First-principles data

With PBEsol on HSE06 geometries, we obtain for B on Si's site next to Zn on Si's site in diamond cubic Si [Fd-3m] (charge 0, spin 1/2, about Cs symmetry, nucleus: Si with 4 Si at 2.35 to 2.37 Å, 2.35 Å from the atom with the most spin, mean of 2 alike) (remark: the ground state is unsure; probably depends on the cell's size) a spin density integrated over the atom's Voronoi cell of 0.029 electrons.